Formula; Space group; Method; Calculated energy gap [eV]
CaIn2SnO6; R3; DFT-HSE06; 3.36
Cs2Pd3Se4; Fmmm; DFT-HSE06; 1.81
ScAu3Al2; P63/mmc; DFT-r2SCAN; 0.00
stibioclaudetite (SbAsO3); P21/c; GW (G₀W₀@r2SCAN); 5.29
RbInCrCl6; C2; DFT-HSE06; 3.02
Cu2HgSiSe3S; Cm; DFT-HSE06; 1.08
(NO2)AsF6; C2/m; DFT-HSE06; 5.97
ZnCoO3; C2/c; r2SCAN+U; 0.81
K4PI; Pnma; r2SCAN+rVV10; 0.57
CoPtF6; P-31c; DFT-HSE06; 3.39
BaCa2MoO6; R-3; DFT-r2SCAN; 2.99
Ta2Te3; P21/m; DFT-HSE06; 0.00
Mg5WIr6; Immm; DFT-r2SCAN; 0.00
C4H10N12O8; C2/c; DFT-HSE06; 4.30
RbLiZnSe2; I-4m2; DFT-HSE06; 2.92
Cs4NaCuO2Se; P4/mmm; DFT-HSE06; 2.26
TiCl2; Pc; r2SCAN+U+rVV10; 1.55
C2H6N2S; P-1; r2SCAN+rVV10; 4.07
ZnMnTeSe; R3m; DFT-HSE06; 2.63
YFe7Co5; Imm2; DFT-r2SCAN; 0.00
KScSiS4; P21; DFT-r2SCAN; 2.59
LiCeO2; P21/c; DFT-HSE06; 2.88
AmICl; Pnma; r2SCAN+rVV10; 0.97
LiAg3Pd3O8; C2/m; DFT-HSE06; 1.21
Ca5Y3Mn3Ti5O24; P1; r2SCAN+U; 0.61
Cs4Rb3NaF8; R-3m; DFT-r2SCAN; 6.13
PuSe2Br2; P-1; DFT-HSE06; 0.89
YPtGeSi; Cmcm; DFT-r2SCAN; 0.00
ordered Ba0.5Sr1.5Ga; Pmc21; DFT-r2SCAN; 0.00
Ba2RhO5; Pnma; DFT-r2SCAN; 0.75
Hf2ZrNi2Pd2As4; Pm; DFT-HSE06; 0.00
PbZr2O2; I4/mmm; DFT-HSE06; 0.00